SevenNet-l3i5+D3(BJ) (machine-learned potential) gives GeO₆Ti₂ [C2, #5] (remark: doubtful: the cell and its end members may not have kept one structure) a ΔH_mix relative to TiO₂ (P3221) and GeO₂ (P3221) of -4.215 meV atom⁻¹. DFT-PBE predicts that Ge₂O₆Ti [C2, #5] (remark: doubtful: it includes the strain energy of another functional's geometry) has a ΔH_mix relative to TiO₂ (P3221) and GeO₂ (P3221) of -4.049 meV atom⁻¹.